r2SCAN gives PbCu2O4 (space group I41/a) a ΔHf of -0.85 eV/atom.
r2SCAN predicts that Ar2K2PtS2 (space group Cmmm) has an atomic volume of 29.5 Å3/atom.
HSE06 predicts that He2MnMoF6 (space group Fm-3m) has a HSE06 band gap of 2.27 eV.
r2SCAN+rVV10 predicts that CoMn2O4 (space group Imma) has a ΔHf of -1.85 eV/atom.
r2SCAN gives PrTi3Bi4 (space group Fmmm) a ΔHf of -0.52 eV/atom.
DD-r2SCANH with spin-orbit coupling predicts that LaCuMgS3 (space group Cmcm) has a minimum direct energy gap less the fundamental gap with the dielectric-dependent hybrid DD-r²SCANH of 0.23 eV.
r2SCAN gives CsCaBi (space group Pnma) an atomic volume of 42.0 Å3/atom.
HSEsol predicts that Cs2AuTaS4 (space group Fddd) has a magnetic moment of 0.00 μ_B/atom.
r2SCAN+U gives FeClF2 (space group I4_1/amd) a maximum altermagnetic spin splitting of 0.19 eV, a mean altermagnetic band splitting of 0.023 eV and an energy gain of the most stable altermagnetic configuration over the lowest non-altermagnetic one of 17.0 meV per magnetic atom.
HSE06 predicts that MnTaO3F (space group Cc) has a calculated energy gap of 3.73 eV.
PBE predicts that CsNiCrF6 (space group Imma) has a magnetic moment of 0.11 μ_B/atom.
r2SCAN predicts that Ca4Fe2Al2O11 (space group I4/m) has a density ρ of 4.05 g cm⁻³, a decomposition energy ΔEd (compound minus competing phases) of 48 meV atom⁻¹ and a cohesive energy (E_coh) of 5.67 eV/atom.
r2SCAN gives Ba2BiF (space group Cmcm) a calculated Eg^dir of 0.81 eV.
DD-r2SCANH gives α-LiAlO2 (space group R-3m) a minimum direct energy gap less the fundamental gap with the dielectric-dependent hybrid DD-r²SCANH of 0.10 eV.
r2SCAN predicts that SrRe2N4 (space group Cmm2) has a magnetic moment of 0.00 μ_B/atom.
DD-r2SCANH with spin-orbit coupling predicts that KTlBr2 (space group P4/mmm) has a calculated energy gap of 3.86 eV.